C₂GaGeV₄(112̄0) surface (space group P6̄m2), film 7.3 angstroms in thickness by PBEsol -> E_vac − EF 3.98 eV
BaAg2InSe4 (space group I-42m), (100) surface, 10.8 Å film by HISS -> theoretical band-gap energy 0.00 eV
Ca₅Mg (space group P6̄m2), Al substituting for Mg (Al_Mg), 1 in every 4 substituted by HSE03 -> D(E) averaged from about 0.4 eV below to about 0.4 eV above EF 0.929 states/eV per atom
AgCo₄Se₈(001) surface (space group F4̄3m), film 5.0 angstroms in thickness by r2SCAN -> surface energy σ 0.44 J/m2
ordered Sn₀.₁₂₅Ge₀.₄₃₇₅Si₀.₄₃₇₅ (space group Pm), Al substituting for Sn (Al_Sn) (next to 3 Ge and 1 Si), 1 in every 4 substituted by BEEF-vdW -> energy of substitution -0.22 eV
BiInTe₂(112̄0) surface (space group R3̄m), film 4.5 angstroms in thickness by HSE06 -> theoretical direct gap Eg,dir 1.111 eV
RhRuTi₂(110) surface (space group Fm3̄m), film 4.3 angstroms in thickness by HSE06 -> D(E) averaged from about 0.2 eV below to about 0.2 eV above EF 0.550 states/eV per atom
Pt₂Ta(001) surface (space group Pnma), film 4.3 angstroms in thickness by HSE06 (remark: doubtful: it includes the strain energy of another functional's geometry) -> surface energy σ 2.12 J/m2
Ge₃NiY₂ (space group P6/mmm) by BEEF-vdW -> D(E) averaged from about 0.4 eV below to about 0.4 eV above EF 0.392 states/eV per atom
V₃W₅ (space group P4/mmm) by r2SCAN -> a-axis lattice constant 3.096 Å, unit-cell parameter c 12.35 Å
Ag₂RaS₄Sn (space group I222), neutral Sn vacancy (V_Sn), 32-atom simulation cell by r2SCANh (remark: doubtful: the moment doesn't fit the electron count, so bands are partly filled on this k-mesh) -> theoretical widest band gap in the vicinity of the Fermi level 0.989 eV, theoretical energy gap between occupied and unoccupied states 0.000 eV, total spin moment per cell 3.75 μB, maximum site-projected spin moment 0.487 μB
Al₂CuO₄ spinel by TASK -> magnetization M 0.14 μB/atom